First-principles data

A neutral Sr_Ca center (site 3 of 3) in SrCa₅Ag₆ [P2/m, #10] (24-atom cell) was studied in hybrid DFT (HSE06), where its density of states N(E) averaged over approximately EF ± 0.4 eV equals 0.595 states/eV per atom. Within DFT (r2SCAN), a (11-20) film of Ag3Al (about 9 Å thick, with Zn for the outermost Ag) is found to have a vacuum work function of 4.16 eV. Within r2SCAN+rVV10, Cr substituting for Ni in LaNiO2 [P4/mmm] (1 in 8) is found to have a density of states N(E) averaged over approximately EF ± 0.4 eV of 0.089 states/eV per atom, a degree of spin polarisation around EF of -36.13 %, a net spin magnetic moment per cell of 2.361 μB and a largest atomic spin magnetic moment of 2.732 μB. A (100)-oriented surface of BaSrSi [Pnma, #62] (4.2 Å film) was studied in HISS+SOC, where its electron affinity χ equals 1.85 eV. Within DD-r2SCANH, a Se_Al center in rock-salt AlN (1 in 27) is found to have a calculated widest band gap in the vicinity of the Fermi level of 3.308 eV, a calculated HOMO-LUMO gap of 0.000 eV, a net spin magnetic moment per cell of 1 μB and a largest atomic spin magnetic moment of 0.436 μB. Experiment gives undoped AlN (wurtzite, P63mc) a band gap of 6.2 eV (300 K, direct). The (11-20) surface of HfNi2As2 [P-3m1] (3.9 Å film) was studied in DFT (r2SCAN), where its vacuum work function equals 4.76 eV. A (010)-oriented surface of Sc₂IrCoGa₄ [Amm2, #38] (4.1 Å film) was studied in HISS (remark: doubtful: it includes the strain energy of another functional's geometry), where its specific surface energy equals 1.82 J m⁻². A Ni_Li center in LiSO₃F [C2/m, #12] (1 in 8) was studied in rVV10, where its net spin magnetic moment per cell equals 1 μB and its largest atomic spin magnetic moment equals 0.914 μB. BeAg₂I₄ [I4̄2m, #121] was studied in SCAN+rVV10 (remark: doubtful: it includes the strain energy of another functional's geometry), where its E_form equals -0.59 eV/atom. Ta₂NbSbO₁₀ [Pm, #6] was studied in WC (remark: doubtful: it includes the strain energy of another functional's geometry), where its mixing energy relative to TaNbO₅ and TaSbO₅ in the Pmc21 structure equals 55.35 meV per atom. Within DFT (LDA), a S_O center in Ca₆Ge₂O [P2₁/c, #14] (1 in 4) is found to have a calculated HOMO-LUMO gap of 0.155 eV. In₂Ga₃Al₂P₇ [R3m, #160] was studied in hybrid DFT (HSE06), where its calculated widest band gap in the vicinity of the Fermi level equals 1.844 eV and its calculated HOMO-LUMO gap equals 1.844 eV. Within HSE12s, a (112̄0)-oriented surface of CaHfN₂ [R3̄m, #166] (11.4 Å film) is found to have an ionisation energy of 3.57 eV. Within DFT (LDA), Ni₂SnTe₂ [P6₃/mmc, #194] is found to have a mean atomic volume of 19.9 Å³ per atom. A W_Bi center in Mg₂YBiO₆ [R3, #146] (1 in 4) was studied in r2SCAN+rVV10 (remark: doubtful: it includes the strain energy of another functional's geometry), where its ΔE_sub equals -4.67 eV. Within DFT (r2SCAN), FeTi₂O₅ [P1̄, #2] is found to have a largest atomic spin magnetic moment of 3.607 μB. A neutral Sb interstitial in Sr2Pd4P3Sb [P-4m2] (30-atom cell, from the pure elements) was studied in r2SCAN+SOC (remark: doubtful: it includes the strain energy of another functional's geometry), where its ΔEf equals 0.89 eV. A (101)-oriented surface of Co₂CuAl₄ [I4/mmm, #139] (11.0 Å film) was studied in DFT (PBEsol), where its density of states N(E) averaged over approximately EF ± 0.2 eV equals 0.754 states/eV per atom, its degree of spin polarisation around EF equals -26.84 % and its largest atomic spin magnetic moment equals 1.329 μB. A (100)-oriented surface of TaWMo₂ [Immm, #71] (11.1 Å film) was studied in DFT (r2SCAN), where its density of states N(E) averaged over approximately EF ± 0.2 eV equals 0.743 states/eV per atom. CeMnFeGe₂ [I4̄m2, #119] was studied in DFT (PBEsol), where its mean atomic volume equals 16.3 Å³ per atom. A Ni_Ta center (6-fold site) in TaN [P6̄2m, #189] (1 in 18) was studied in hybrid DFT (HSE06), where its ΔE_sub equals 3.78 eV. YNi2Cu4 [I4/mmm] was studied in DFT (LDA) (remark: doubtful: it includes the strain energy of another functional's geometry), where its E_form equals -0.16 eV/atom. A Cl_S center (site 5 of 5) in Mg₂Cd₂ZnS₅ [Imm2, #44] (1 in 15) was studied in r2SCAN+rVV10, where its calculated widest band gap in the vicinity of the Fermi level equals 2.207 eV and its calculated HOMO-LUMO gap equals 0.000 eV. VCr [Cmmm, #65] was studied in DFT (r2SCAN), where its a equals 2.899 Å, its cell length b equals 4.197 Å, its c-axis length equals 3.989 Å, its calculated density equals 7.042 g/cm^3, its mean NN distance equals 2.466 Å and its minimum interatomic distance equals 2.466 Å.